{"formula": "Si(100)-(2×1), with one H on each dimer atom", "case": "surface Si atom (bonded to 3 Si, and to Al of the adsorbate; level with the adsorbate-free surface's top heavy atom) beside the adsorbed product of the step Si-H* + AlMe3 → Si-AlMe2* + CH4, coverage 0.85 per nm²", "xc": "PBEsol ΔSCF on r2SCAN+rVV10 geometries", "remark": "its lab check passed, but had no case like this; the product may have lower forms", "BE(Si 2p3/2) relative to E_vac of the surface prior to adsorption (single-line experimental calibration) [eV]": 103.81, "binding energy offset of the silicon 2p3/2 photoemission peak from the substrate's own peak [eV]": -0.18}
{"formula": "SiO2 (amorphous, dried, strained and exposed Si, free OH: 1.4/nm²)", "case": "Si atom (in SiH3; bonded to 3 H, and to O of the surface) of reacted trisilylamine (split into H6NSi2 (on Si) and SiH3 (on O)), coverage 0.69 × 10¹⁴ cm⁻²", "xc": "r2SCAN ΔSCF on r2SCAN+rVV10 geometries", "remark": "its lab check passed, but had no case like this; one small patch, and a learned potential made the glass; the surface is metastable, as it has a lower form; other products may be lower", "BE(Si 2p3/2) relative to E_vac of the surface prior to adsorption (single-line experimental calibration) [eV]": 107.25, "binding energy offset of the silicon 2p3/2 photoemission peak from the substrate's own peak [eV]": -1.56, "Si 2p3/2 initial-state shift vs. the substrate line [eV]": -1.35, "final-state contribution to the Si 2p3/2 core-level shift relative to the substrate peak [eV]": -0.21}
{"formula": "amorphous Si3N4 with 4.3 NH2 and 4.3 NH per nm²", "case": "surface Si atom (bonded to 3 N, and to F of the adsorbate; 1.8 Å below the adsorbate-free surface's top heavy atom; Si-N 1.68 to 1.72 Å, Si-adsorbate F 1.61 Å) beside reacted F2 (split into 2 × F (on Si)), coverage 0.86 per nm²", "xc": "HSE06 ΔSCF on r2SCAN+rVV10 geometries", "remark": "its lab check passed, but had no case like this; one small patch, and a learned potential made the glass; the surface is metastable, as it has a lower form; other products may be lower", "BE(Si 2p3/2) relative to E_vac of the surface prior to adsorption (single-line experimental calibration) [eV]": 105.54, "binding energy offset of the silicon 2p3/2 photoemission peak from the substrate's own peak [eV]": 0.27}
{"formula": "bare NiAl(110)", "case": "Si atom (bonded to 2 Ni and Al of the surface) of reacted SiI4 (split into Si (on Al and Ni) and 4 × I (on Al and Ni)), coverage 1.08 per nm²", "xc": "RPBE ΔSCF on r2SCAN+rVV10 geometries", "remark": "its lab check passed, but had no case like this; other products may be lower", "Si 2p3/2 BE (vs. E_F, one-point calibration to experiment) [eV]": 98.72}
{"formula": "pristine CoSi2(111) terminated by a complete Si–Co–Si triple layer", "case": "surface Si atom (bonded to 4 Co; 2.9 Å below the surface's top heavy atom; one of 9 alike)", "xc": "r2SCAN ΔSCF on r2SCAN+rVV10 geometries", "remark": "its lab check passed, but had no case like this", "Si 2p3/2 BE (vs. E_F, one-point calibration to experiment) [eV]": 99.33, "binding energy offset of the silicon 2p3/2 photoemission peak from the substrate's own peak [eV]": -0.06, "Si 2p3/2 initial-state shift vs. the substrate line [eV]": -0.01, "final-state contribution to the Si 2p3/2 core-level shift relative to the substrate peak [eV]": -0.05}
{"formula": "pristine (010) facet of Pnma NiSi (smallest lattice constant b)", "case": "surface Si atom (bonded to 4 Ni and Si, and to Cl of the adsorbate; 0.1 Å above the adsorbate-free surface's top heavy atom; one of 2 alike) beside reacted SnCl4 (split into Cl2Sn (on Ni and Si) and 2 × Cl (on Si)), coverage 0.89 × 10¹⁴ cm⁻²", "xc": "PBEsol ΔSCF on r2SCAN+rVV10 geometries", "remark": "its lab check passed, but had no case like this; the thin slab distorts; the surface is metastable, as it has a lower form; other products may be lower", "Si 2p3/2 BE (vs. E_F, one-point calibration to experiment) [eV]": 100.00, "binding energy offset of the silicon 2p3/2 photoemission peak from the substrate's own peak [eV]": 0.23}
{"formula": "hydroxylated monoclinic HfO2(-111), with 2.3 terminal OH and 2.3 bridging OH per nm²", "case": "Si atom (in C3H9Si; bonded to 3 C, and to O of the surface) of the adsorbed product of the step O-H* + SiMe3Cl → O-SiMe3* + HCl, coverage 0.76 per nm²", "xc": "HSE06 ΔSCF on r2SCAN+rVV10 geometries", "remark": "its lab check passed, but had no case like this; the product may have lower forms", "BE(Si 2p3/2) relative to E_vac of the surface prior to adsorption (single-line experimental calibration) [eV]": 105.41}